Simulation summary

Crystal  Symmetry  Case  Functional  Remark  Result
Si0.5Ge0.5(100)(2×1) with two H per dimer (one on each atom)  -  etch step (*Si)SiH3 + *Ge-H → *Si-*Ge + SiH4(g) (SiH4 leaving, with a neighbour's H; once the site has reacted with 2 H2), Si site with initial bond lengths Si–H 1.48, 1.49, 1.49 Å and Si–Si 2.35 Å, 2.35 Å bond cleaved, 1.22 nm² cell  RPBE//r2SCAN+rVV10  r2SCAN+rVV10 missed its lab check on barriers; a lower path may exist; may include the relief of strain in an etched pit; one random arrangement of the alloy  reverse activation barrier with respect to the adsorbed final state 0.30 eV
Mo (molybdenum)  Im-3m  Si_Mo-N_i pair, supercell, N_sites = 108  PBEsol on rescaled r2SCAN geometries  not checked against measurements; the interaction reaches far, so further shells and periodic images may matter  maximum binding energy among the configurations examined (attraction positive) 0.653 eV
the gas-phase protolysis Sn(CH3O)3Cl + CH3OH → Sn(CH3O)4 + HCl  -  -  ωB97X-D3(BJ)  -  entropy change of the reaction at 298 K and 1 bar -13.7 J/(mol K); ΔZPE of reaction -11.6 kJ/mol
gas-phase dissociation Hf(CF3)(NMe2)3⁺ (rearranged) → Hf(NMe2)3 + CF3⁺  -  -  ωB97M-V//ωB97X-D3(BJ)  not checked against measurements  0 K dissociation energy 6.75 eV
amorphous Ga-Zn oxide (Ga:Zn = 5:1)  -  O atom (bonded to 3 Ga; 3.95 Å from the defect) at interstitial H (charge +1; as a hydroxyl; nearest metals Ga at 2.4 Å, Ga at 2.4 Å, Ga at 2.8 Å, Ga at 3.0 Å and Ga at 3.1 Å)  LAK on r2SCAN geometries  such values missed their lab check; a learned potential made the glass  C_Q (e²qQ/h) of ¹⁷O 4.88 MHz
near-interface O vacancy at the nitrided SiO2/Si(001) interface  -  site in the amorphous SiO2 film, 4.0 Å off interface 1, CN = 2 (Si)  DFT-HSE06  one site in one model; one charge is only metastable; this method missed its lab check; includes rebonding  ΔQ (+1/0) 11.3 amu^½ Å
bixbyite In2O3  Ia-3  Se on O's site, net spin 1 μB at charge +3 and 0 μB at charge +2, in a metastable form at charge +3  DD-r2SCAN  it has rearranged away from the named sites; one charge is never the lowest (negative U); the host also self-traps holes; such barriers missed their lab check, and real ones can be far lower  hole capture barrier Eb (classical, CCD, initial charge state q = +2) 0.04 eV; non-radiative hole-capture barrier by Marcus theory, starting from charge state +2 0.05 eV
CHCCHC* → CCHCC* + H* on Al/Cu-terminated θ-CuAl2(101)  -  -  harmonic transition-state theory on RPBE//rev-vdW-DF2  -  log10 kf(200 °C) in s⁻¹ -2.6; log10 kf(300 °C) in s⁻¹ 0.2; log10 kf(400 °C) in s⁻¹ 2.2; log10 of the site-normalized backward rate constant in s⁻¹ at unit coverages, 300 °C 3.7
gas-phase dissociation PH2(hmds)⁻ (in loosely held pieces) → PH(hmds) + H⁻  -  hmds: bis(trimethylsilyl)amido  ωB97M-V//ωB97X-D3(BJ)  not checked against measurements; the ion is at best metastable  0 K dissociation energy 1.99 eV
reaction Ni(CH2CHCH2)2* → Ni(CH2CHCH2)(CH2CHCH)* + H* on Ni-terminated δ-Ni2Si(100) (axes b < a < c) precovered with 7.6 H per nm²  -  surface cell area 1.05 nm²  RPBE//rev-vdW-DF2  the layer rearranges into a higher form than its reference, and a lower one may exist  barrier height from the adsorbed reactant to the transition state 1.01 eV; apparent activation energy relative to the gas-phase reactant 0.31 eV
amorphous Ga-Zn-O with Ga:Zn = 2:1  -  Ga atom (bonded to 4 O; 2.71 Å from the defect) at an O vacancy holding one H (charge +1; as H on metal; the missing O was bonded to 3 Ga; nearest metals Ga at 1.6 Å, Ga at 2.2 Å, Ga at 2.7 Å, Zn at 3.2 Å and Ga at 3.5 Å)  HSE06 on r2SCAN geometries  such values missed their lab check; a learned potential made the glass  ⁷¹Ga NMR quadrupolar coupling parameter C_Q 42.7 MHz
the reaction TaBr5(g) + 9/2 SiH2Cl2(g) → TaSi2(s) + 5/2 SiBr2(g) + 9 HCl(g)  -  -  RPBE//rev-vdW-DF2  this method missed its lab check, putting depositions too far uphill  ΔE_rxn (electronic) 8.44 eV; free energy change of the reaction at 200 °C, 1 bar of each gas 4.35 eV; free energy change of the reaction at 300 °C, 1 bar of each gas 3.56 eV; free energy change of the reaction at 400 °C, 1 bar of each gas 2.76 eV
anatase titanium(IV) oxide  I4_1/amd  point defect Bi(Ti), net spin moment: 1 μB for charge 0, 0 μB for charge -1  HISS  one charge is never the lowest (negative U); such barriers missed their lab check, and real ones can be far lower  classical electron trapping barrier from configuration-coordinate potential energy curves, defect charge 0 before capture 0.06 eV; Eb (Marcus), electron capture, q = 0 0.06 eV
Cu (copper)  Fm-3m  randomly distributed Mg_Cu substitutional defects, 5.8 for every 100 atomic sites of the perfect crystal  r2SCAN on PBEsol geometries  -  approximate Cu share of the projected DOS at the Fermi level 98 %; approximate Mg share of the projected DOS at the Fermi level 2 %
NiCp2 adsorbed on Ir(111), with a quarter layer of O in fcc hollows (2×2)  -  coverage 0.98 per nm², intact  rev-vdW-DF2  not checked against measurements; partly dissociated, with a bond stretched by over 18%  E_ads (negative for stable adsorption) -1.98 eV
elementary step Rh(acac)(CO)2* → Rh(CH3C(O)CHC(CH2)O)(CO)2* + H* on Si-precovered Rh(211) (4.5 Si/nm²)  -  1.78 nm² cell, acac: acetylacetonate  r2SCAN+rVV10//rev-vdW-DF2  the same calculation in rev-vdW-DF2 missed its lab check on clean surfaces' barriers; the slab's lower magnetic state isn't used  barrier height from the adsorbed reactant to the transition state 0.63 eV; apparent activation energy relative to the gas-phase reactant -3.70 eV; coverage-induced shift of the transition-state energy from its clean-surface value, both relative to the gas phase 0.60 eV
MoCl5 on hydroxylated β-Ga2O3(010) carrying 5.8 on-top and 5.8 bridging OH groups per square nanometre  -  coverage 0.73 per nm², reacted: MoOCl5 (with O from the surface, on Ga)  ωB97M-V//r2SCAN+rVV10  not checked against measurements; other products may be lower  energy of reactive adsorption from the gas phase, negative for exothermic adsorption -2.87 eV
amorphous In-Ga-Zn oxide (In:Ga:Zn = 2:1:1)  -  O atom (bonded to 3 In and 1 Ga; 3.12 Å from the defect) at an O vacancy holding one H (charge -1; as H on metal; the missing O was bonded to 3 In and 1 Zn; nearest metals In at 1.8 Å, In at 2.1 Å, Zn at 2.2 Å, In at 2.3 Å and Ga at 3.2 Å)  DFT-r2SCAN  such values missed their lab check; a learned potential made the glass; it may ionize in a larger cell; metals trap two of the electrons, and in HSE06 such forms are almost never as stable as charge +1  C_Q (e²qQ/h) of ¹⁷O 2.19 MHz; ηQ 0.76
ordered GeSe0.75S0.25  P-1  point defect P(Se), ordered alloy, 2i site 3-fold coordinated by Ge, average bond length 2.56 Å, elemental reservoirs  DFT-HSE06  not checked against measurements  defect formation energy at mid-gap 0.87 eV; ground-state defect charge for EF − EV = Eg/2 -1 e; formation energy (charge +1, Fermi level at VBM) 1.47 eV; formation energy (charge -1, Fermi level at VBM) 1.60 eV
aqueous [Ti(HPO4)2(OH)2(H2O)]²⁻  -  distorted octahedral, singlet, ligand bound by 3 phosphoryl O, protonated at phosphoryl O ×2; ligand, in any protonation state: phosphate  B3LYP-D4/C-PCM with no outer waters  -  highest ν_harm 3812 cm^-1
undercoordinated In with one dangling bond, two bonds to P and one to O near the interface of Al2O3-capped, In-terminated InP(001)  -  0.4 Å into the InP from interface 2, the lower cation-terminated (001) face of InP against Al2O3, total charge +1, reaction: In-H → bare In + H in a nearby bond  DFT-HSE06  one path at one site in one model; the atom ends bonded to another, not bare; the bonds that change differ from those named; the products have a lower arrangement; not checked against measurements  E_final (ref. neutral passivated site + h⁺ at the InP VBM) -0.23 eV
Si2CN4 (silicon carbodiimide nitride)  Aea2  point defect Pt(Si)  r2SCAN with HSE06 band edges  not converged with the cell's size; spin-orbit coupling matters here, and is left out; less sure for a partly filled d or f shell; a charge may not be stable; the carriers may be the host's own; the host's gap may be too narrow  double donor level (+2/+1) above Ev 0.06 eV; double donor level (+2/+1) below Ec 5.72 eV
clean amorphous HfO2 after replacing O with 2 Br at 0.8 nm⁻²  -  recoil ejection of Br from the surface, individual trajectory of bromine recoiling perpendicularly outward from 0.40 Å below the slab's highest atom, initial kinetic energy 6.696 eV, 2 Br–Hf bonds to the surface, 0 K, 1.19 nm² cell  r2SCAN molecular dynamics  the fragment may still share charge with the slab where its flight was stopped; a learned potential made the glass  net upward shift of the bromine atom 14.34 fs into the trajectory 0.57 Å; net upward shift of the bromine atom 26.45 fs into the trajectory 1.01 Å; net upward shift of the bromine atom 42.26 fs into the trajectory 1.55 Å; net upward shift of the bromine atom 59.65 fs into the trajectory 2.08 Å; net upward shift of the bromine atom 77.65 fs into the trajectory 2.57 Å; net upward shift of the bromine atom 95.65 fs into the trajectory 3.02 Å
hydrogen interstitial defect in a-Ga-Zn-O, Ga/Zn = 1/2  -  simulation cell of 156 atoms, sample ID 6  HSE06 + transition-state theory with r2SCAN prefactors  a learned potential made the glass; the activation energy is too high, to judge by measurements  log10 D (cm²/s) at 100 °C, EF at the CBM, with trapping in charge state -1 -15.2; log10 D (cm²/s) at 200 °C, EF at the CBM, with trapping in charge state -1 -12.3; log10 D (cm²/s) at 300 °C, EF at the CBM, with trapping in charge state -1 -10.4; log10 D (cm²/s) at 400 °C, EF at the CBM, with trapping in charge state -1 -9.1
bond cleavage in RhCl3* yielding RhCl2* and Cl* on the Al/Rh-terminated (110) facet of RhAl decorated with Rh adatoms at 15.8 nm⁻²  -  surface cell area 1.01 nm²  r2SCAN+rVV10//rev-vdW-DF2  the same calculation in rev-vdW-DF2 missed its lab check on clean surfaces' barriers; the surface itself rearranges; it may split as it lands  barrier height from the adsorbed reactant to the transition state 0.25 eV
clean (110) face of InP  -  neutral As atom on P's site, 1.47 nm² surface cell  rev-vdW-DF2//r2SCAN+rVV10  r2SCAN+rVV10 missed its lab check  E(top layer) − E(layer 6) -0.26 eV; subsurface segregation energy from layer 6 to layer 2, negative if favored -0.02 eV; E_seg (layer 6 → layer 3), negative if favorable -0.04 eV; segregation energy from the sixth to the fourth atomic layer, negative if favourable 0.00 eV
RuO2  P42/mnm  Cl trapped at a vacancy of Ru, Cl next to 1 O, including the vacancy's formation, Cl taken from HCl with release of H2, removed Ru referred to the pure element  r2SCAN+rVV10 on rescaled r2SCAN geometries  not checked against measurements; run without spin, though r2SCAN would give the crystal moments  solution energy E_sol excluding zero-point energy 6.57 eV; E_sol incl. r2SCAN ZPE 6.58 eV
bare Ru(0001)  -  ordered monolayer of the carboxylic acid C12H25NO2 (R-COOH → RCOO* + ½ H2, R = 11-aminoundecyl), 3.97 molecules per nm², 1 per cell  rev-vdW-DF2  not checked against measurements  per-molecule reaction energy ΔEr (from the uncoated surface and gaseous reactant, ΔEr < 0 favorable) -2.26 eV; area-normalized reaction energy with respect to the uncoated substrate and the vapor (negative values favorable) -9.0 eV/nm²; bare-substrate work function 5.34 eV
(111)-oriented Si slab with each top Si atom singly terminated by Cl  -  one impact of a neutral 25 eV Ar atom, perpendicular incidence, target point 0.1 Å from the highest Si, line 0.10 Å from Cl lying 2.1 Å above the top and 0.10 Å from Si lying at the top, substrate at 0 K  RPBE on r2SCAN geometries  not checked against measurements; one trajectory, not a mean  ΔE from the pre-impact slab and free projectile to the relaxed slab and everything that left it, at rest 6.40 eV
β-Si3N4(0001) surface with 6.0 NH2/nm² and 6.0 NH/nm²  -  reaction N-H* + In(NMe2)3 → N-In(NMe2)2* + HNMe2 (first ligand exchange), 1.50 nm² supercell  r2SCAN+rVV10  -  E_HOMO − E_vac of the slab before the reaction step -4.24 eV; lowest unoccupied eigenvalue of the slab prior to the step (E_vac = 0) -0.54 eV; change in the slab's outward dipole per supercell on going from the initial surface to the saddle point -0.19 e Å
alpha-Al2O3  R-3c  F on O's site next to interstitial H, net spin 1 μB at charge -1 and 0 μB at charge -2, in a metastable form at charge -1  HISS  one charge is never the lowest (negative U); it has rearranged away from the named sites; such values missed their lab check  FWHM at 0 K of the luminescence from hole capture by a centre of charge -2 0.79 eV
short-circuited TiN(111)/Pca2_1-Hf0.5Zr0.5O2(001)/TiN(111) heterostructure with each electrode terminated by its Ti plane  -  8 cation planes thick, ordered alloy, rock-salt TiN strained to fit the film, single domain, polarization counted from cubic fluorite, with Sn in place of all the outermost cations at its top interface  spin-polarized r2SCAN+rVV10 on geometries relaxed without spin  not checked against measurements; an interface reacted  up-polarity energy with respect to down polarity -1.11 J m-2